| Compound | Space group | System | experiment | Theory | Remark | Highest Γ-point phonon frequency [cm^-1] |
|---|---|---|---|---|---|---|
| tetragonal AlCoNiTi | P4mm | - | - | GGA-PBEsol | without LO-TO splitting | 359 |
| zinc-blende GeSn | - | - | - | r²SCAN | without LO-TO splitting | 238 |
| ZrS2 | - | sheet, +1.5% uniaxial strain along a shortest lattice vector | - | LDA | without LO-TO splitting | 341 |
| rhombohedral Ge$_3$Hf$_3$N$_8$ | R3 | - | - | PET-OMAD-S (machine-learned potential) | without LO-TO splitting | 826 |
| GaAlNP | P3m1 | - | - | GGA-PBEsol | without LO-TO splitting | 664 |
| RuNi2AgAl4 | R-3m | - | - | PET-OMat-S (machine-learned potential) | without LO-TO splitting | 317 |
| anatase HfO$_2$ | - | - | HfO2 (monoclinic, P21/c): highest zone-centre phonon = 774 cm⁻¹ (highest Raman-active mode, Raman spectroscopy) | MACE-MPA-0+D3(BJ) (machine-learned potential) | without LO-TO splitting | 581 |
| cubic InLi$_3$ | Fm$\bar{3}$m | - | - | PET-OMat-S (machine-learned potential) | without LO-TO splitting | 348 |